Simulation summary

r2SCAN+rVV10 gives a substitutional vanadium impurity at the Cd site in wurtzite cadmium sulfide a Bader charge on V for defect charge state q = +2 of 1.64 e, a Bader charge on V for defect charge state q = +1 of 1.55 e and a Bader charge on V for defect charge state q = 0 of 1.35 e.